Simulation summary

[HSE12] CrAsSe in P213: magnetic moment per atom = 1.0 μ_B/atom
[DFT-PBEsol] FeBiSbF8 in Cm: magnetic moment per atom = 0.4 μ_B/atom
[optB88-vdW] barium manganese cobalt phosphide BaMnCoP2 in I-4m2, (100) surface plane, 7.6 Å thick film: magnetic moment per atom = 0.5 μ_B/atom
[EV93] UTi2O6 in C2/m, (010) surface, 7.5 Å film: magnetic moment per atom = 0.2 μ_B/atom
[DFT-PBEsol] intermetallic Co5Pd in P4/mmm, (110) surface plane, 7.2 Å thick film: magnetic moment per atom = 1.5 μ_B/atom
[r²SCAN+rVV10] BaCoO3 in Cmcm, (010) surface, 9.6 Å film: magnetic moment per atom = 0.6 μ_B/atom
[revTPSS] Rb2ReBr6 in Fm-3m (remark: not the ground state): magnetic moment per atom = 0.3 μ_B/atom
[DFT-r2SCAN] intermetallic Cr5Al6 in Immm (remark: not the ground state): magnetic moment per atom = 1.3 μ_B/atom
[HISS] CeTeCl in P4/nmm, (001) surface plane, 8.1 Å thick film: magnetic moment per atom = 0.3 μ_B/atom
[HSE03] intermetallic Sc4Ru3Co in I4/mmm, (100) surface plane, 4.4 Å thick film: magnetic moment per atom = 0.2 μ_B/atom
[r²SCAN-L] RhSeSO8 in Cm: magnetic moment per atom = 0.1 μ_B/atom
[DFT-HSE06] CuWO4 (copper tungstate) in P21/c, (001) surface plane, 10.5 Å thick film (remark: not the ground state; doubtful: two programs disagree under PBEsol): magnetic moment per atom = 0.2 μ_B/atom